Calculated properties

According to PBE0-D3(BJ) on r2SCAN+rVV10 geometries, the reaction Si-C + HBr → Si-Br + H-C of one molecule with one Si-C bond in amorphous SiOCN with 11% H (modelled as Si40O40N18C10H14) (at one 1.88 Å bond picked as typical, with the attacked Si bonded to 2 O, 1 N and 1 C, and the leaving C to 2 H and 2 Si at angles of 106°, 106° and 129° to the bond) (remark: the glass is a bond-switching model) has a calculated HOMO–LUMO gap at Γ of the initial molecule-free cell of 6.04 eV, a calculated zone-center band gap of the supercell with the intact molecule next to the reaction site of 6.04 eV, a calculated HOMO–LUMO gap of the transition-state cell at Γ of 5.27 eV and a calculated zone-centre energy gap of the cell at the product geometry of 5.68 eV.
At the DD-r2SCAN level, Sc(Si)-Si(C) in 4H-carborundum (ground-state structure at each charge state q) (remark: not checked against measurements) shows a relaxation volume in charge state +3 with the Fermi level at the valence band maximum of 10.8 Å^3, a relaxation volume in charge state +3 with the Fermi level at the conduction band minimum of 12.3 Å^3, a slope of defect formation energy vs. (001) biaxial tensile strain, charge state +3, Fermi level at VBM of -251 meV/%, a lowest slope of formation energy vs. tensile strain among defect orientations, uniaxial stress along [100], charge +3, Fermi level at the valence band maximum of -164 meV/% and a maximum strain derivative of the defect formation energy over orientations, uniaxial tension along [100], charge state +3, Fermi level at the VBM of 27 meV/%.
At the HSE06 ΔSCF on r2SCAN+rVV10 geometries level, a C atom (in C8H18N2Ni; bonded to 3 H and C; C-C 1.52 Å; one of 4 alike) of the adsorbed product of the step Si-H* + Ni(iPr-amd)2 → Si-Ni(iPr-amd)* + HiPr-amd (iPr-amd = N,N'-diisopropylacetamidinato) on Si(100)-(2×1), with one H on each dimer atom (coverage 0.85 per nm²) (remark: not checked against measurements; the product may have lower forms) shows a C 1s binding energy shift relative to C bonded to 4 H in gas-phase CH4 of -1.29 eV.
At the r2SCAN-D4//ωB97X-D3(BJ) level, the gas-phase dissociative electron attachment e⁻ + LaH(OiPr)2 → La(OiPr)2⁻ + H (remark: not checked against measurements) shows a 0 K thermochemical threshold energy of 2.18 eV.
At the HSE06 on r2SCAN geometries level, the nearest metal to an H on metal at interstitial H (charge -1) in a-InGaZnO (In:Ga:Zn = 5:1:3) (remark: such values missed their lab check, which had only other elements; a learned potential made the glass; some sites include a lasting rearrangement of the glass; most sites probably have a lower form) shows a ¹¹⁵In C_Q magnitude (mean of 13 In sites) of 230 MHz, a ¹¹⁵In C_Q magnitude (min. of 13 In sites) of 121 MHz, a maximum magnitude of the ¹¹⁵In quadrupolar coupling constant C_Q over 13 In sites of 379 MHz, a standard deviation (1σ) of the magnitude of the ¹¹⁵In quadrupolar coupling constant C_Q over 13 In sites of 87 MHz, a mean ¹¹⁵In abs(C_Q), 3 sites bonded to 4 O and 1 H of 238 MHz and a mean ¹¹⁵In abs(C_Q), 8 sites bonded to 5 O and 1 H of 229 MHz.
According to r2SCAN ΔSCF, a Ga atom (neighbours O at 1.87, 1.89 and 1.94 Å; H at 1.54 Å; nearest metal Ga at 3.04 Å; 1.54 Å from the defect) at an O vacancy with one H 2.0 Å away (charge -1; as H on metal; the missing O was bonded to 3 Ga; the metals nearest to the vacant site are Ga at 1.2 Å, Ga at 1.5 Å, Ga at 2.9 Å, Ga at 3.3 Å and Ga at 3.5 Å) in amorphous Ga-Zn oxide (Ga:Zn = 5:1) (remark: not checked against measurements; a learned potential made the glass; metals trap two of the electrons; includes a lasting rearrangement of the glass; without the cell's charged background, about 0.2 eV higher per unit of positive charge) has a Ga 2p chemical shift in binding energy, referenced to the average of all Ga sites in the defect-free film of -0.07 eV.
At the TASK level, an O vacancy with added 2 H near the interface of SiO2 on the polar faces of 4H-SiC (3.1 Å into the amorphous SiO2 from interface 1, the Si face, (0001), of 4H-SiC against SiO2) (remark: one site in one model; one charge is only metastable; the passivant doesn't stay bonded at the defect; the same calculation in HSE06 missed its lab check) shows a (+4/+3) charge transition level above the VBM of 4H-SiC of -0.15 eV, a (+4/+2) charge transition level above the VBM of 4H-SiC of -1.81 eV and a (+3/+2) charge transition level above the VBM of 4H-SiC of -3.48 eV.
According to DFT (r2SCAN), Ni on Y's site in cubic Y2O3 (Ia-3) (on the Y site with 6 O neighbours at a mean 2.28 Å, net spin 1 μB at charge 0 and 2 μB at charge -1) (remark: the host also self-traps holes; such energies were too low in their lab check) has a classical (Franck-Condon) emission energy for radiative hole capture at charge -1 of 0.16 eV and a vertical hole photoionization energy of the defect in charge state 0 of 2.44 eV.
According to r2SCAN+rVV10 on rev-vdW-DF2 geometries, an ordered monolayer of the amine C10H6F17N (R-NH2 → RNH2*, R = 1H,1H,2H,2H-perfluorodecyl) on bare Co(0001) substrate (molecules packed at 3.81 per nm², 2 to a cell) (remark: not checked against measurements) has a ΔE_rxn per molecule (vs uncoated surface + gas, negative if favourable) of -1.86 eV and a WF of the uncoated surface of 5.12 eV.
At the DFT (r2SCAN) level, S replacing Si at the coincidence heterointerface of the tetragonal polymorph of MoSi2, (110) face, and the N-terminated (111) face of TiN (one solute atom per 0.71 nm², with TiN strained 0.9% and 0.6% to fit a 4:9 surface-cell match at 0.1° rotation) (remark: not checked against measurements; an idealized interface, with no sites tried inside the TiN; the fracture surfaces are metastable) shows an E_seg,FS (substitutional site in bulk MoSi2, solute on the MoSi2 fracture surface, negative if favourable) of -3.90 eV.
According to r2SCAN+rVV10, the reaction HfI3* + F* → HfFI3(g) at the added Hf atom (originally bonded to 6 F) on HfF4(100) with an extra HfF4 formula unit (simulation cell with a 1.52 nm² cross-section parallel to the surface) (remark: not checked against measurements) has a desorption energy (E_des) of the etch product of 1.83 eV.
At the hybrid DFT (HSE06) level, Pt on Si's site in Si2CN4 (Aea2) shows a no-phonon line energy for hole trapping by the defect in charge state -2 of 3.51 eV, a lattice reorganization energy λ (h⁺ capture, initial q = -2) of 0.76 eV, a mean phonon energy of the q → q + 1 hole-capture transition with q = -2 of 90 meV, a crossing-point barrier for nonradiative multiphonon hole capture by the center in charge state -2 of 2.50 eV, an emission maximum assuming radiative hole capture by a center of charge -2 of 2.75 eV and a full width at half maximum of the emission band at 300 K for hole capture at charge -2 of 0.63 eV.